RPBE ΔSCF on r2SCAN+rVV10 geometries run on clean NiSi(010) surface (indexed in Pnma with b as the shortest axis), C atom (bonded to 3 H and Al, and to Ni of the surface; C-Al 2.14 Å, C-surface Ni 2.15 Å) of intact adsorbed AlMe3, adsorbed at an areal density of 0.89/nm² (remark: its lab check passed, but had no case like this; the thin slab distorts; the surface is metastable, as it has a lower form; at best metastable, as a reacted form is lower) finished: binding energy of the C 1s photoemission line (zero at the Fermi level, calibrated using one measured line) = 283.80 eV